Computed values

With LDA on r2SCAN+rVV10 geometries, we obtain for a ferroelectric Pca2_1 Hf0.5Zr0.5O2(111) film sandwiched between Ru(0001) electrodes under short-circuit conditions (6 cation monolayers, chemically ordered, hcp Ru epitaxially strained to the film, sharp interfaces, monodomain, P referenced to Fm-3m fluorite, 1/2 ML F added at the top interface (1 ML = one per outermost cation), P pointing down) (remark: not checked against measurements) a shift of the top interface's electron barrier from the stoichiometric interface's of -0.03 eV.

With LDA on r2SCAN+rVV10 geometries, we obtain for a short-circuited Pt(001)/PbTiO3(001)/Pt(001) capacitor with a tetragonal P4mm film (17 cation planes thick, ending in PbO, fcc Pt strained to fit the film, abrupt single-domain model, with La in place of all the outermost cations at its top interface, polarized toward the top interface) (remark: not checked against measurements; carriers spilled into the film in r2SCAN+rVV10, so barriers and fields reflect a pinned band edge, not the interface) a shift of the top interface's electron barrier from the stoichiometric interface's of -1.07 eV.

Calculations on a ferroelectric Pca2_1 Hf0.5Zr0.5O2(001) film sandwiched between Mo(110) electrodes under short-circuit conditions (abrupt-interface single-domain slab with 8 cation planes, ordered cation arrangement, film lattice imposed in plane on bcc Mo, zero of polarization at cubic fluorite, 1/2 H inserted at the top interface per topmost cation, P toward the bottom electrode) with TASK on r2SCAN+rVV10 geometries (remark: not checked against measurements) yield a shift of the top interface's electron barrier from the stoichiometric interface's of -0.08 eV.

Calculations on a ferroelectric Pca2_1 Hf0.5Zr0.5O2(001) film sandwiched between W(110) electrodes under short-circuit conditions (single-domain ordered alloy 8 cation planes thick, atomically sharp interfaces, body-centered cubic tungsten strained to the film, top contact with yttrium replacing every outermost cation and 1/2 oxygen removed per replaced cation, polarization measured from cubic fluorite and directed away from that contact) with r2SCAN+rVV10 (remark: not checked against measurements) yield a shift of the top interface's electron barrier from the stoichiometric interface's of 0.98 eV.

With TASK on r2SCAN+rVV10 geometries, we obtain for a shorted metal-ferroelectric-metal structure of Pca2_1 Hf0.5Zr0.5O2(001) with Ti-terminated TiN(111) as top and bottom electrodes (8 cation planes thick, ordered alloy, rock-salt TiN strained to fit the film, abrupt single-domain model, polarization counted from cubic fluorite, with 1 O removed for each outermost cation at its top interface, polarized toward the top interface) (remark: not checked against measurements; a band edge is near the Fermi level in r2SCAN+rVV10, so carriers may spill into the film; the reference film became distorted at an interface) a shift of the top interface's electron barrier from the stoichiometric interface's of -0.64 eV.